{"compound": "SrBiSbO6", "space_group": "P312", "system": "(11-20) surface, 5.4 Å film", "method": "DFT-PBEsol", "γ_surf [J m-2]": 0.98}
{"compound": "In4Ga3AlN8", "space_group": "Pm", "method": "DFT (LDA)", "E_f [eV atom⁻¹]": -0.56}
{"compound": "Sn2GeSi3N8", "space_group": "Pm", "method": "DFT-PBEsol", "unit cell dimension a [Å]": 7.987, "lattice constant b [Å]": 3.093, "length of lattice vector c [Å]": 8.002}
{"compound": "ε-dititanium nitride", "system": "(100) slab, 9.9 Å film", "method": "WC", "remark": "doubtful: it includes the strain energy of another functional's geometry", "γ_surf [J m-2]": 3.28}
{"compound": "cubic gallium monoarsenide", "method": "DFT (LDA)", "calculated band gap E_g [eV]": 0.43, "lab value": "band gap = 1.43 eV (zincblende)"}
{"compound": "Pt2GeSi", "space_group": "Pmma", "system": "(100) surface, 9.8 Å film", "method": "vdW-DF-C09", "calculated band gap E_g [eV]": 0.00}
{"compound": "InGaSeTe", "space_group": "P-6m2", "system": "point defect Ge_Ga, under -0.5% of biaxial strain in the (0001) plane (on the ordered crystal's own axes), 1 in 8", "method": "SevenNet-0 (machine-learned potential)", "remark": "doubtful: it includes the strain energy of another functional's geometry", "substitutional energy [eV]": 0.64}
{"compound": "HfNbAlC", "space_group": "P-3m1", "system": "(11-20) surface, 8.0 Å film", "method": "DFT-PBEsol", "DOS near E_F (about ±0.2 eV) [states/eV per atom]": 0.665}